compound; space group; method; total magnetic moment per atom [μ_B/atom]
AgCu2SbS4; Pmn21; optB86b-vdW; 0.00
CdSc2Zr; P4/mmm; r2SCAN; 0.00